{"formula": "zinc-blende AlAs", "sg": "F-43m", "case": "C on As's site next to O on As's site, charge 0, Cs symmetry, local vibrational mode: the 11th highest of 12 found about its light atoms, in a phonon gap", "xc": "r²SCAN", "remark": "its lab check passed, but had no case like this; further local modes may be missing", "isotopic shift in harmonic frequency when the defect's ¹⁶O is replaced by ¹⁸O [cm^-1]": -1.8}
{"formula": "ZrO2 + 12.5 at.% Ce (cation basis), orthorhombic Pbca, antipolar", "case": "on a (111) polar-phase template at -2% epitaxial strain, in its own energetically favored orientation, one Zr28Ce4O64 quasirandom configuration", "xc": "LDA", "remark": "not checked against measurements", "energy above the polar Pca2_1 film [meV per formula unit]": -7.6}
{"formula": "pristine (010) facet of Pnma NiSi (smallest lattice constant b)", "case": "Ru atom (bonded to H and 6 C, and to 2 Si and Ni of the surface) of intact adsorbed RuCp2, adsorbate coverage of 0.89 per nm²", "xc": "PBEsol ΔSCF on r²SCAN+rVV10 geometries", "remark": "not checked against measurements; the thin slab distorts; the surface is metastable, as it has a lower form; partly dissociated, with a bond stretched by over 18%; less sure for a transition metal in a compound", "core-level Ru 3d5/2 binding-energy shift (relative to Ru bonded to 10 C in gaseous RuCp2, after adding the adsorbate-free surface's work function) [eV]": -0.99}
{"formula": "substitutional chlorine impurity (Cl_O) in amorphous In-Ga-Zn-O of composition In:Ga:Zn = 2:3:1", "case": "O site, host distances d(O–Ga) = 1.88, 2.02 Å, d(O–Zn) = 2.12 Å, d(O–In) = 2.22 Å, EF = E_CBM, μ = ½E(Cl2) and ½E(O2)", "xc": "DD-PBE0", "remark": "a learned potential made the glass; not checked against measurements; one site in one model; includes a lasting rearrangement of the glass", "charged-state formation energy (q = +1) [eV]": 2.59}
{"formula": "rutile O2Ti", "case": "substitutional Pt on the Ti site (PtTi), charge +1, spin 1/2, about C1 symmetry, nucleus: O with 3 Ti at 1.92 to 2.05 Å, 2.77 Å from the atom with the most spin", "xc": "HSE06", "remark": "the sign means little, as η is near 1", "¹⁷O quadrupole coupling constant [MHz]": 1.48, "η_EFG": 1}
{"formula": "reaction Ir(C2H4)2(Cp)* → Ir(C2H4)2* + (Cp)* on Si-terminated IrSi(011) (axes b < a < c)", "xc": "harmonic transition-state theory on RPBE//rev-vdW-DF2", "remark": "the barrier may be far too high, as the path may not begin at the reactant's lowest pose; DFT didn't follow the whole path; the reactant is unbound in this method, so this means little", "base-10 logarithm of the forward reaction rate constant in s⁻¹ at 200 °C": 9.0, "base-10 logarithm of the forward reaction rate constant in s⁻¹ at 300 °C": 9.9, "base-10 logarithm of the forward reaction rate constant in s⁻¹ at 400 °C": 10.6}
{"formula": "all-amorphous SiO2-on-InGaZnO4 stack", "case": "In atom (bonded to 5 O at 2.01 to 2.15 Å; 3.8 Å from the defect's centre; 4.8 Å into the amorphous InGaZnO4 from the interface) at interstitial O (charge 0; 3.2 Å into the amorphous InGaZnO4 from the interface) in a stack", "xc": "PBEsol ΔSCF on HSE06 geometries", "remark": "atoms' shifts narrowly missed their lab check; one small model of the interface; includes a wider rearrangement of the stack", "In 3d core-level shift relative to the same atom in the defect-free structure [eV]": -0.02, "In 3d initial-state shift referenced to the same atom without the defect [eV]": -0.03, "In 3d ΔBE, final-state part (with defect minus without, same atom) [eV]": 0.01}
{"formula": "Si–Br bond scission in SiH3-Br by F⁻(aq)", "case": "1 M etchant, 3 more waters treated explicitly, associative channel", "xc": "ωB97M-V/SMD//B3LYP-D4", "remark": "this method missed its lab check; no saddle was found, so a constrained structure stands in for it", "Gibbs free energy of TS2 (Si–Br bond cleavage) relative to the separated reactants at 25 °C [kJ/mol]": -37.6}